mBEEF run on Co4NiCu [P-6], point defect V_Cu[0], periodic cell with 36 atoms finished: near-Fermi-level density of states (DOS, window half-width ≈ 0.4 eV) = 0.799 states/eV per atom, DOS spin polarization near EF = -63.48 %, largest atomic spin magnetic moment = 1.981 μ_B